{"formula": "CHCHCCH2O* + O* → CCHCCH2O* + OH* on Ru(10-11)", "xc": "r2SCAN+rVV10//rev-vdW-DF2", "remark": "the same calculation in rev-vdW-DF2 missed its lab check", "reaction barrier referenced to the separately adsorbed reactants [eV]": 1.39}